We ran r2SCAN on BiY$_2$O$_2$ [I4/mmm] (+2.4% uniaxial strain parallel to [100]) and found that its computed bandgap energy is 0.00 eV. Experimentally, unstrained BiY2O2 (I4/mmm) has a band gap of 0 eV (a metal, no gap). When beta-cristobalite SiO$_2$ [I$\bar{4}$2d] (+2.4% biaxial strain parallel to (100)) is calculated with optB88-vdW, the computed bandgap energy is 5.35 eV. Measurements on unstrained SiO2 (amorphous, fused silica) find a band gap of 9.0 eV (298 K). When As$_2$TeSeBr$_2$ [Pm] (Pm-ordered, unlike-pair fraction 46%) is calculated with r2SCANh, the computed bandgap energy is 1.46 eV. When spinel-type MoLi$_2$O$_4$ is calculated with LDA+U, the computed bandgap energy is 3.99 eV. We ran HSE06 on Al$_5$Ni$_4$Ta [P4/mmm] (+1% biaxial strain parallel to (001)) and found that its computed bandgap energy is 0.00 eV. We ran rMS-RPBEl on ZrPt$_3$O [Pm$\bar{3}$m] and found that its computed bandgap energy is 0.00 eV. When HfBaAs$_2$O$_8$ [P$\bar{3}$m1] (constrained to the BaHfP$_2$O$_8$ lattice) is calculated with DD-RSH-CAM, the computed bandgap energy is 8.36 eV. We ran HSE06 on Yb$_4$SiSe$_3$ [Pmmm] and found that its computed bandgap energy is 0.00 eV. When Sc$_3$LaAs$_4$Se$_4$ [Pm] (+2.25% biaxial strain in (010), no Poisson relaxation) is calculated with N12, the computed bandgap energy is 0.00 eV. We ran HSE06 on Mn$_8$Ir [I4/mmm] (constrained to the IrNi$_8$ lattice) and found that its computed bandgap energy is 0.00 eV. When Mo2CrRuN4 [P-3m1] is calculated with BLYP, the computed bandgap energy is 0.00 eV. When BaNiS2O8 [R-3] (on the lattice of BaNiSe2O8) is calculated with PBE0, the computed bandgap energy is 6.61 eV. We ran vdW-DF3-opt2 on Sc3Au2Al2Zn2 [Cm] and found that its computed bandgap energy is 0.00 eV. When U$_2$N$_2$Te [P$\bar{3}$m1] is calculated with HSE03, the computed bandgap energy is 0.00 eV. We ran WC on InPtTi$_6$ [Pm$\bar{3}$] (external pressure of 1.5 GPa) and found that its computed bandgap energy is 0.00 eV. When Ba2ZnB2O6 [R-3m] is calculated with HSE06@PBE, the computed bandgap energy is 5.55 eV. We ran WC on Fr$_2$TeCl$_6$ [Fm$\bar{3}$m] and found that its computed bandgap energy is 2.84 eV. When BaTl2Se2O8 [R-3m] (+1.8% shear strain between [0001] and [11-20]) is calculated with DD-r2SCANH, the computed bandgap energy is 6.89 eV. We ran HSE06 on C$_{12}$H$_{20}$CoN$_2$O$_{12}$ [C2/m] (external pressure of 2 GPa) and found that its computed bandgap energy is 2.76 eV. When C$_2$P$_2$O$_6$Te$_2$ [C2/c] (external pressure of 6 GPa) is calculated with HISS+SOC, the computed bandgap energy is 2.89 eV. We ran HSEsol on RuCo$_4$Rh$_3$ [Cm] and found that its computed bandgap energy is 0.00 eV. When PbCu$_2$BeSe$_4$ [Ama2] is calculated with HSE06, the computed bandgap energy is 0.00 eV. We ran TM on CeReIn5 [P4/mmm] and found that its computed bandgap energy is 0.00 eV. We ran HSE06 on Ba2AlGaSn2H2 [P3m1] and found that its computed bandgap energy is 0.99 eV.